formula  system  theory  remark  electronic energy change of the reaction, ΔE [eV]  free energy of reaction, ΔG_r, at 200 °C and a partial pressure of 1 bar for each gas [eV]  free energy of reaction, ΔG_r, at 300 °C and a partial pressure of 1 bar for each gas [eV]  free energy of reaction, ΔG_r, at 400 °C and a partial pressure of 1 bar for each gas [eV]
Mo(s) formation from MoO2Br2(g) and 3 CH3CH2OH(g) with 3 CH3CHO(g), 2 HBr(g) and 2 H2O(g) as by-products  -  rev-vdW-DF2  this method missed its lab check, putting depositions too far uphill  3.28  0.73  0.30  -0.14
the reaction Rh(Me-amd)(CO)2(g) → Rh(s) + CH3NC(CH3)NCH2(g) + 2 CO(g) + 1/2 H2(g)  Me-amd: N,N'-dimethylacetamidinate  r²SCAN+rVV10//rev-vdW-DF2  this method missed its lab check, putting depositions too far uphill  2.68  0.76  0.41  0.07
reaction Ir(C2H4)2(acac)(g) + 5/2 H2(g) → Ir(s) + 2 C2H4(g) + 2 CO(g) + 3 CH4(g)  acac: acetylacetonate  r²SCAN+rVV10//rev-vdW-DF2  this method missed its lab check, putting depositions too far uphill  -0.25  -3.02  -3.60  -4.17
reaction Co(CH2CHCH2)(CO)3(g) + 4 SiH3Cl(g) → CoSi2(s) + CH3CHCH2(g) + 2 SiCl2(g) + 3 CO(g) + 11/2 H2(g)  -  r²SCAN+rVV10//rev-vdW-DF2  this method missed its lab check, putting depositions too far uphill  3.66  -0.66  -1.48  -2.30
reaction of gaseous Ni(PF3)4 with 1/2 Si2H6(g) to give solid NiSi, 4 PF3(g) and 3/2 H2(g)  -  rev-vdW-DF2  this method missed its lab check, putting depositions too far uphill  0.64  -2.36  -2.91  -3.47
reaction 31 Mo(s) + Mo(PhEt)2(g) → 16 Mo2C(s) + 10 H2(g)  PhEt: ethylbenzene  RPBE//rev-vdW-DF2  this method missed its lab check, putting depositions too far uphill  -4.61  -12.21  -13.25  -14.34
reaction Ti(N(CH3)2)4(g) + Al(CH3)3(g) + 7/2 H2(g) → TiAl(s) + 4 HN(CH3)2(g) + 3 CH4(g)  -  optB88-vdW//rev-vdW-DF2  this method missed its lab check, putting depositions too far uphill  -0.60  -0.83  -1.01  -1.16
reaction MoI4(g) + Si3H8(g) → MoSi2(s) + SiI4(g) + 4 H2(g)  -  RPBE//rev-vdW-DF2  this method missed its lab check, putting depositions too far uphill  -2.79  -4.05  -4.28  -4.52
reaction Ru(MeCp)2(g) + 24 N2O(g) → Ru(s) + 12 CO2(g) + 7 H2(g) + 24 N2(g)  -  RPBE//rev-vdW-DF2  this method missed its lab check, putting depositions too far uphill  -56.22  -70.56  -73.08  -75.65
reaction 2 Ir(acac)3(g) + 9 Al(N(CH3)2)3(g) → Ir2Al9(s) + 15 CH3NCH2(g) + 12 C2H4(g) + 12 HCN(g) + 12 CO(g) + 45/2 H2(g) + 6 CH4(g)  acac: acetylacetonate  optB88-vdW//rev-vdW-DF2  this method missed its lab check, putting depositions too far uphill  61.13  3.28  -6.91  -17.09
reaction 5 Nb(CH3)3Cl2(g) + 3 SiCl4(g) + 37/2 H2(g) → Nb5Si3(s) + 15 CH4(g) + 22 HCl(g)  -  rev-vdW-DF2  this method missed its lab check, putting depositions too far uphill  -2.83  -7.63  -8.89  -10.07
the reaction NbBr5(g) + 2 SiHCl3(g) + 9/2 H2(g) → NbSi2(s) + 5 HBr(g) + 6 HCl(g)  -  rev-vdW-DF2  this method missed its lab check, putting depositions too far uphill  6.46  3.99  3.49  3.00
the reaction Ni(iPr-dad)2(g) + 4 SiH2Cl2(g) → NiSi2(s) + 4 CH3C(CH2)NH2(g) + 2 SiCl2(g) + 2 C2H4(g) + 4 HCl(g)  iPr-dad: 1,4-diisopropyl-1,4-diazabutadiene  rev-vdW-DF2  this method missed its lab check, putting depositions too far uphill  6.45  0.74  -0.42  -1.57
reaction 16 TiAl(s) + Al(CH3)3(g) → 17/2 TiAl2(s) + 9/2 TiH2(s) + 3 TiC(s)  -  r²SCAN+rVV10//rev-vdW-DF2  this method missed its lab check, putting depositions too far uphill  -10.26  -8.85  -8.44  -8.05
reaction TaCl5(g) + 9/2 SiH3N(CH3)2(g) → TaSi2(s) + 9/2 CH3NCH2(g) + 5/2 SiCl2(g) + 9 H2(g)  -  rev-vdW-DF2  this method missed its lab check, putting depositions too far uphill  8.36  0.77  -0.57  -1.92
reaction 3/4 WSi2(s) + WOF4(g) → 1/2 SiO2(s) + 7/4 W(s) + SiF4(g)  -  r²SCAN+rVV10//rev-vdW-DF2  this method missed its lab check, putting depositions too far uphill  -4.62  -4.40  -4.36  -4.33
reaction 11/2 [Al(N(CH3)2)3]2(g) + 2 TaF5(g) → Ta2Al(s) + 10 Al(N(CH3)2)2F(g) + 13 CH3NCH2(g) + 13/2 H2(g)  -  RPBE//rev-vdW-DF2  this method missed its lab check, putting depositions too far uphill  16.36  -4.11  -7.83  -11.54
reaction 3 Ir(acac)3(g) + 1/2 Si2Cl6(g) + 15 H2(g) → Ir3Si(s) + 9 CH3CHCH2(g) + 9 CH2CO(g) + 3 HCl(g) + 9 H2O(g)  acac: acetylacetonate  RPBE//rev-vdW-DF2  this method missed its lab check, putting depositions too far uphill  2.78  -8.69  -11.21  -13.65
reaction ScCp3(g) + 3 Al(CH3CH(CH2)CH3)3(g) → Al3Sc(s) + 3 CpH(g) + 3 CH3CH(CH3)CH3(g) + 6 CH3C(CH2)CH3(g)  -  r²SCAN+rVV10//rev-vdW-DF2  this method missed its lab check, putting depositions too far uphill  4.03  -2.37  -3.61  -4.82
reaction 7 NiSi2(s) + Ni(CO)4(g) → 8 NiSi(s) + 2 SiO2(s) + 4 SiC(s)  -  r²SCAN+rVV10//rev-vdW-DF2  this method missed its lab check, putting depositions too far uphill  -15.84  -13.89  -13.49  -13.09
the reaction 2 Ni(acac)2(g) + 1/2 Si2Cl6(g) + 31/2 H2(g) → Ni2Si(s) + 10 C2H4(g) + 3 HCl(g) + 8 H2O(g)  acac: acetylacetonate  r²SCAN+rVV10//rev-vdW-DF2  this method missed its lab check, putting depositions too far uphill  2.01  -0.56  -1.44  -2.25
reaction Ru(EtCp)2(g) + [Al(CH3)2Cl]2(g) → RuAl(s) + Al(CH3)Cl2(g) + 2.12 cyclo[C(CHCH3)CHCHCHCH](g) + 7/10 H2(g) + 2.16 CH4(g)  -  optB88-vdW//rev-vdW-DF2  this method missed its lab check, putting depositions too far uphill  1.70  -1.36  -1.93  -2.50
reaction 2 Ru(Me-amd)2(CO)2(g) + 4 SiHCl3(g) → Ru2Si3(s) + SiCl4(g) + 4 CH3NCCH2(g) + 4 HCN(g) + 4 CO(g) + 4 H2(g) + 8 HCl(g)  Me-amd: N,N'-dimethylacetamidinate  r²SCAN+rVV10//rev-vdW-DF2  this method missed its lab check, putting depositions too far uphill  22.70  7.57  4.89  2.20
reaction WCl6(g) + 5 SiH3CH3(g) → WSi2(s) + 3 SiCl2(g) + 15/2 H2(g) + 5 CH3(g)  -  RPBE//rev-vdW-DF2  this method missed its lab check, putting depositions too far uphill  9.82  2.80  1.54  0.26
reaction CoH(PF3)4(g) + SiH3N(CH3)2(g) → CoSi(s) + 4 PF3(g) + CH3NCH2(g) + 5/2 H2(g)  -  rev-vdW-DF2  this method missed its lab check, putting depositions too far uphill  2.18  -2.08  -2.86  -3.64
reaction RhH(PF3)4(g) + SiH3N(CH3)2(g) → RhSi(s) + 4 PF3(g) + CH3NCH2(g) + 5/2 H2(g)  -  rev-vdW-DF2  this method missed its lab check, putting depositions too far uphill  1.58  -2.60  -3.36  -4.12